According to DFT-PBE, Sn2SiGe5 (P3m1) has a mixing energy relative to SnGe3 and SnSi3 in the P3m1 structure of 4.673 meV atom⁻¹. At the PW91 level, Sn2Si5Ge (P3m1) (remark: doubtful: it includes the strain energy of another functional's geometry) shows a mixing energy relative to SnGe3 and SnSi3 in the P3m1 structure of 12.72 meV atom⁻¹.